Calculated properties

[r2SCAN meta-GGA] non-crystalline In-Ga oxide of metal composition In:Ga = 1:1, O atom (bonded to 1 In and 2 Ga; 3.71 Å from the defect) at interstitial H (charge -1; as a hydroxyl; nearest metals In at 2.4 Å, Ga at 2.6 Å, In at 2.8 Å, Ga at 3.1 Å and Ga at 3.3 Å) (remark: not checked against measurements; a learned potential made the glass; metals trap two of the electrons, and in HSE06 such forms are almost never as stable as charge +1; without the cell's charged background, about 0.2 eV higher per unit of positive charge; with the core hole its sign may differ): initial-state oxygen 1s core-electron binding energy minus its mean value in the film without defects = 0.13 eV, O 1s binding energy shift in the initial-state approximation, relative to the same atom without the defect = 0.29 eV
[r2SCAN meta-GGA] low-density a-InGaZnO4 model with ρ = 5.53 g·cm⁻³, O atom (bonded to 3 Ga; to 1 In and 3 Ga without the defect; 3.71 Å from the defect) at an O vacancy with one H 4.3 Å away (charge +1; as H on metal; the missing O was bonded to 3 Ga and 1 Zn; the metals nearest to the vacant site are Ga at 2.1 Å, Zn at 2.2 Å, Ga at 2.4 Å, Ga at 2.5 Å and Ga at 3.1 Å) (remark: not checked against measurements; a learned potential made the glass; the structure isn't a minimum in HSE06; without the cell's charged background, about 0.2 eV higher per unit of positive charge; with the core hole its sign may differ): initial-state oxygen 1s core-electron binding energy minus its mean value in the film without defects = -0.42 eV, O 1s binding energy shift in the initial-state approximation, relative to the same atom without the defect = -0.57 eV
[r2SCAN meta-GGA] non-crystalline In-Zn oxide of metal composition In:Zn = 2:1, O atom (bonded to 3 In and 1 Zn; 3.58 Å from the defect) at interstitial H (charge -1; as a hydroxyl; nearest metals In at 2.4 Å, In at 2.7 Å, In at 2.7 Å, In at 2.8 Å and Zn at 2.8 Å) (remark: not checked against measurements; a learned potential made the glass; the structure isn't a minimum in HSE06; it may ionize in a larger cell; metals trap two of the electrons, and in HSE06 such forms are almost never as stable as charge +1; without the cell's charged background, about 0.2 eV higher per unit of positive charge; with the core hole its sign may differ): initial-state oxygen 1s core-electron binding energy minus its mean value in the film without defects = -0.06 eV, O 1s binding energy shift in the initial-state approximation, relative to the same atom without the defect = 0.03 eV
[r2SCAN meta-GGA] a-InGaZnO (In:Ga:Zn = 3:2:1), O atom (bonded to 1 In and 2 Ga; 2.76 Å from the defect) at an O vacancy (charge 0; the missing O was bonded to 1 In and 2 Ga; nearest metals Ga at 1.5 Å, In at 1.9 Å, Ga at 2.2 Å, Ga at 3.4 Å and Ga at 3.5 Å) (remark: not checked against measurements; a learned potential made the glass; with the core hole its sign may differ): initial-state oxygen 1s core-electron binding energy minus its mean value in the film without defects = 0.18 eV, O 1s binding energy shift in the initial-state approximation, relative to the same atom without the defect = 0.19 eV
[r2SCAN meta-GGA] amorphous Ga2O3, O atom (bonded to 3 Ga; 2.49 Å from the defect) at an O vacancy with one H 2.3 Å away (charge -1; as H on metal; the missing O was bonded to 3 Ga; the metals nearest to the vacant site are Ga at 1.0 Å, Ga at 1.7 Å, Ga at 3.0 Å, Ga at 3.5 Å and Ga at 3.6 Å) (remark: not checked against measurements; a learned potential made the glass; metals trap two of the electrons; includes a lasting rearrangement of the glass; without the cell's charged background, about 0.2 eV higher per unit of positive charge; with the core hole its sign may differ): initial-state oxygen 1s core-electron binding energy minus its mean value in the film without defects = 0.23 eV, O 1s binding energy shift in the initial-state approximation, relative to the same atom without the defect = -0.37 eV
[r2SCAN meta-GGA] a-InGaZnO (In:Ga:Zn = 1:3:6), O atom (bonded to 1 In, 1 Ga and 1 Zn; 3.37 Å from the defect) at interstitial H (charge +1; as a hydroxyl; nearest metals Zn at 2.3 Å, Zn at 2.4 Å, Zn at 2.8 Å, Zn at 2.9 Å and In at 2.9 Å) (remark: not checked against measurements; a learned potential made the glass; without the cell's charged background, about 0.2 eV higher per unit of positive charge; with the core hole its sign may differ): initial-state oxygen 1s core-electron binding energy minus its mean value in the film without defects = -0.22 eV, O 1s binding energy shift in the initial-state approximation, relative to the same atom without the defect = 0.05 eV
[r2SCAN meta-GGA] non-crystalline Ga-Zn oxide of metal composition Ga:Zn = 1:2, O atom (bonded to 2 Ga and 1 Zn; 2.95 Å from the defect) at an O vacancy holding two H (charge +2; as one H on metal and a hydroxyl; the missing O was bonded to 1 Ga and 3 Zn; nearest metals Ga at 1.7 Å, Zn at 2.1 Å, Zn at 2.3 Å, Zn at 2.9 Å and Ga at 3.4 Å) (remark: not checked against measurements; a learned potential made the glass; without the cell's charged background, about 0.2 eV higher per unit of positive charge; with the core hole its sign may differ): initial-state oxygen 1s core-electron binding energy minus its mean value in the film without defects = 0.35 eV, O 1s binding energy shift in the initial-state approximation, relative to the same atom without the defect = 0.30 eV
[r2SCAN meta-GGA] a-InGaZnO (In:Ga:Zn = 1:4:1), O atom (bonded to 3 In and 1 Ga; 2.94 Å from the defect) at interstitial H (charge -1; as a hydroxyl; nearest metals Ga at 2.5 Å, Zn at 2.7 Å, In at 2.7 Å, Ga at 3.0 Å and In at 3.0 Å) (remark: not checked against measurements; a learned potential made the glass; it may ionize in a larger cell; metals trap two of the electrons, and in HSE06 such forms are almost never as stable as charge +1; includes a lasting rearrangement of the glass; without the cell's charged background, about 0.2 eV higher per unit of positive charge; with the core hole its sign may differ): initial-state oxygen 1s core-electron binding energy minus its mean value in the film without defects = -0.09 eV, O 1s binding energy shift in the initial-state approximation, relative to the same atom without the defect = -0.26 eV